Computed values

Calculations on Sr5Ca5Mg2 intermetallic (C2/m) with DFT (r2SCAN) yield a formation energy from the elements of 0.0 eV per atom.